At the r²SCAN with semicore states level, a Ga atom (bonded to 4 O at 1.78 to 2.01 Å) in a-InGaZnO4 obtained at a quenching rate of 270 K ps⁻¹ (defect-free, quenched sample 1) (remark: such values missed their lab check; a learned potential made the glass) shows a C_Q(⁷¹Ga) of 39.1 MHz.